DFT results

RPBE//r²SCAN+rVV10 gives the reaction O-H* + O-Mg(C5H5)* → (O)2Mg* + CpH (later ligand exchange; following O-H* + MgCp2 → O-Mg(C5H5)* + CpH; the grafted Mg is bonded to one O and one OH of the surface) on amorphous InGaZnO4 surface bearing 6.9 OH groups per nm² (1.16 nm² slab cell) (remark: not checked against measurements; may be largely strain; one patch of a glass that a learned potential made) a reaction energy (to the separated products) of 0.38 eV, a reaction energy (to the adsorbed products, before desorption) of 0.26 eV and a desorption energy of the gaseous product of 0.12 eV.
r²SCAN+rVV10 gives the etch step CCl4(g) → CCl3 (near the surface, with no covalent bond to it) + Cl (on 3 Mo) (CCl4 breaking its C-Cl bond) on monolayer MoS2, with one top S in 16 missing (lateral cell area of 1.40 nm²) (remark: not checked against measurements; the path was followed in a higher electronic state) a reaction energy (from the separated reactants to the product) of -0.84 eV.
harmonic transition-state theory on RPBE//rev-vdW-DF2 predicts that the reaction CHCCHCHCHO* → CHCCHCHCO* + H* on Mo(110) has a log10 of the forward rate constant in s⁻¹ (200 °C) of 11.2, a log10 of the forward rate constant in s⁻¹ (300 °C) of 11.6, a log10 of the forward rate constant in s⁻¹ (400 °C) of 11.8, a log10 of the backward rate constant in s⁻¹ (300 °C, per site at unit coverages) of 5.4 and a log10 of the reaction probability per collision from the gas (300 °C) of 0.0.
ωB97M-V/SMD//B3LYP-D4 gives the first transition state in the aqueous oxidation of the Si-Si bond of SiH2-SiH2 in the ring SiH2(SiH2)3 (a cluster model of amorphous silicon) by HO2⁻ (3 further explicit waters, etchant at 1 mol/L, multistep oxidation; at this point: Si-O forms) a Si-Si Wiberg bond order (bond to the leaving group) of 0.96, an intrinsic atomic orbital charge on the central Si of 0.19 e and an intrinsic atomic orbital charge on the leaving Si of 0.33 e.
rev-vdW-DF2 gives Ru(cyclo[C(CH2CH3)CCHCHCH])(dmpd) adsorbed on Ru(10-15) (dmpd: 2,4-dimethylpentadienyl) a net Bader charge on the adsorbate of -0.80 e, a work function change on adsorption (one adsorbate per 1.69 nm²) of -0.82 eV and a highest harmonic wavenumber of the adsorbate of 3077 cm-1.
RPBE//rev-vdW-DF2 gives Zr5Al4 (space group P6_3/mcm, hexagonal) (remark: not checked against measurements) a harmonic free energy of formation at 200 °C of -0.399 eV/atom, a harmonic free energy of formation at 300 °C of -0.395 eV/atom and a harmonic free energy of formation at 400 °C of -0.391 eV/atom.
RPBE on rescaled PBEsol geometries gives the TiN(223) surface (space group Fm-3m, cubic) (unreconstructed, vicinal to N-terminated (111), most stable step-edge termination (PBEsol, mid-range chemical potentials), lowest-coordinated atom 3-fold N, deficit of 0.33 N atoms per period relative to bulk plus terraces) (remark: not checked against measurements; a single point with large forces left, so relaxing it would change the energy) a surface energy (chemical potentials midway between the pure elements' limits) of 2.5 J/m2.
rev-vdW-DF2 gives Al(CH3)3Cl(ads) on RuAl(100) with Al termination (remark: this method missed its lab check; an adsorbate has partly split) a formation energy (against Al(s), CH4(g), HCl(g) and H2(g)) of -1.34 eV.